compound	case	functional	remark	initial-state O 1s binding-energy shift (relative to its element's mean in the defect-free film) [eV]	initial-state O 1s binding-energy shift (relative to the same atom without the defect) [eV]
In-Zn-O in the amorphous phase (In:Zn at. ratio 1:2)	O atom (bonded to 1 In and 3 Zn; 3.33 Å from the defect) at an O vacancy holding one H (charge +1; as H on metal; the missing O was bonded to 3 In and 1 Zn; nearest metals Zn at 2.1 Å, In at 2.1 Å, In at 2.6 Å, In at 3.1 Å and In at 3.2 Å)	r²SCAN	not checked against measurements; a learned potential made the glass; without the cell's charged background, about 0.2 eV higher per unit of positive charge; with the core hole its sign may differ	0.16	0.01
In-Ga-Zn oxide (amorphous, 4:1:1 metal atomic ratio)	O atom (bonded to 3 In and 1 Zn; 3.47 Å from the defect) at an O vacancy (charge +2; the missing O was bonded to 3 In and 1 Zn; nearest metals In at 2.4 Å, In at 2.4 Å, In at 2.5 Å, Zn at 2.5 Å and Zn at 3.2 Å)	r²SCAN	not checked against measurements; a learned potential made the glass; without the cell's charged background, about 0.2 eV higher per unit of positive charge; with the core hole its sign may differ	0.08	0.22
amorphous In-Ga-Zn oxide (In:Ga:Zn = 3:1:2)	O atom (bonded to 3 In and 1 Zn; 3.91 Å from the defect) at interstitial H (charge -1; as a hydroxyl; nearest metals Ga at 2.3 Å, In at 2.7 Å, In at 2.7 Å, Zn at 3.1 Å and In at 3.2 Å)	r²SCAN	not checked against measurements; a learned potential made the glass; metals trap two of the electrons, and in HSE06 such forms are almost never as stable as charge +1; includes a lasting rearrangement of the glass; without the cell's charged background, about 0.2 eV higher per unit of positive charge; with the core hole its sign may differ	-0.33	-0.28
In-Ga-O in the amorphous phase (In:Ga at. ratio 3:1)	O atom (bonded to 2 In and 1 Ga; 2.76 Å from the defect) at interstitial H (charge -1; as H on metal; nearest metals In at 1.8 Å, In at 2.1 Å, In at 3.1 Å, In at 3.5 Å and In at 3.7 Å)	r²SCAN	not checked against measurements; a learned potential made the glass; usually not the lowest form at this charge; without the cell's charged background, about 0.2 eV higher per unit of positive charge; with the core hole its sign may differ	-0.21	-0.22